First-principles data

## Mg₃VO₄ (space group P2/c, no. 13), (100) plane strained biaxially by -1.2%
PBEsol results
remark: without LO-TO splitting
highest phonon wavenumber at q = 0 (without LO–TO splitting): 590 cm^-1

## bismuth tungstate (Bi₂WO₆) (space group Aea2, no. 41)
CAM-B3LYP results
theoretical lowest direct bandgap: 6.236 eV

## SrLa2SnO6 (space group R3)
LDA results
electron effective mass m*: 0.55 m0

## CaSn₂Se₃ (space group Immm, no. 71), [001]–[010] shear strain: +2.25%
PBEsol results
lowest Γ-point phonon frequency excluding acoustic modes (imaginary reported as negative): 57.56 cm^-1

## ScZn₂NiB (space group P4/mmm, no. 123)
PBEsol results
c33: 263.5 GPa
c44: 37.27 GPa
Poisson's ratio (Voigt–Reuss–Hill average): 0.382
longitudinal sound velocity v_l (polycrystalline): 5.287 km/s
polycrystalline shear wave velocity: 2.312 km/s
Debye temperature (elastic): 329.3 K

## Ni₂PdGe (space group P4/mmm, no. 123)
PBEsol results
Debye temperature (elastic): 416.2 K

## KRhSe₂ (space group R3m, no. 160)
PET-OMAD-S (machine-learned potential) results
Voigt–Reuss–Hill shear modulus: 27.46 GPa
E_VRH: 70.78 GPa
c11: 108.7 GPa
c12: 44.61 GPa
c13: 35.04 GPa
c33: 70.81 GPa

## NbTiMo₄ (space group P3m1, no. 156)
PBEsol results
lowest Γ-point phonon frequency excluding acoustic modes (imaginary reported as negative): 180.1 cm^-1
phonon-limited basal-plane resistivity at 300 K: 7.809 μΩ-cm
ρ_ph(300 K) along c: 8.996 μΩ-cm
electron-phonon coupling constant λ: 0.305
mean free path of electrons at 300 K: 10.91 nm